At the r2SCAN + SOC level, beta-HfNBr (R3̄m, #166) shows an intrinsic Seebeck coefficient along the a axis at 900 K of -641 uV/K and an intrinsic Seebeck coefficient along the c axis at 900 K of 1228 uV/K. At the HSE level, Rh2AsO6 (Pnnm) shows a magnitude of the largest Rh magnetic moment within atomic spheres of 0.46 Bohr magnetons and a magnitude of the largest O magnetic moment within atomic spheres of 0.11 Bohr magnetons. According to HSE06 + SOC, p-type transport in Tl₂SnCl₆ (Fm3̄m, #225) has a S (600 K, doping 1e+18 cm⁻³) of 703 uV/K, a S (600 K, doping 1e+19 cm⁻³) of 505 uV/K, a S (600 K, doping 1e+20 cm⁻³) of 310 uV/K and a S (600 K, doping 1e+21 cm⁻³) of 138 uV/K. According to r²SCAN, the Mössbauer signal from 197Au nuclei in LaAu₂In (P6₃/mmc, #194) has an electric quadrupole splitting at the gold nucleus of 0.11 mm/s, a main component V_zz of the EFG tensor at Au of 1.05 ×10²¹ V/m² and a η of the EFG at Au of 0.00. At the HSE06 + SOC level, p-type transport in eta-Ta₂N₃ (Pnma, #62) shows a S (600 K, doping 1e+21 cm⁻³) of 9 uV/K. At the r2SCAN+rVV10 level, La₂AuGaTe₅ (Cmc2₁, #36) shows a main component V_zz of the EFG tensor at Au of 27.3 ×10²¹ V/m², a η of the EFG at Au of 0.10, an Au NQCC (absolute value) of 361 MHz and a highest pure quadrupole resonance frequency of gold of 181 MHz. At the r2SCAN + SOC level, Sc₂Co₂Si (C2/c, #15) shows a local orbital moment on Sc with [1 0 −0.81] as the spin quantisation axis of -0.003 Bohr magnetons and a local orbital moment on Co with [1 0 −0.81] as the spin quantisation axis of 0.036 Bohr magnetons. At the r²SCAN level, NaZnHSe (R3̄m, #166) (temp. 300 K) shows a polycrystalline lattice thermal conductivity (100 nm grain size) of 1.7 W/m-K and a specific-heat-weighted anharmonic phonon linewidth in percent of frequency of 3.6. According to HSE, ErIr₃B₂ (P6/mmm, #191) has an intrinsic Seebeck coefficient along the a axis at room temperature of -2 uV/K, an intrinsic Seebeck coefficient along the a axis at 600 K of -5 uV/K, an intrinsic Seebeck coefficient along the a axis at 900 K of -9 uV/K, an intrinsic Seebeck coefficient along the c axis at room temperature of -7 uV/K, an intrinsic Seebeck coefficient along the c axis at 600 K of -12 uV/K and an intrinsic Seebeck coefficient along the c axis at 900 K of -17 uV/K. According to r2SCAN+rVV10 shifted to the HSE06 gap, Cr(O₂)F₄ (P1̄, #2) has an ideal solar cell efficiency η (thickness L = 0.5 μm, direct absorption) of 7.8 %. According to r²SCAN, Sc4AuC2As (P-6m2) has a main component V_zz of the EFG tensor at Au of 19.4 ×10²¹ V/m², a η of the EFG at Au of 0.00, an Au NQCC (absolute value) of 257 MHz and a highest pure quadrupole resonance frequency of gold of 129 MHz. According to r2SCAN + SOC, LaCuOS (P4/nmm, #129) has an intrinsic S at 900 K of -466 uV/K.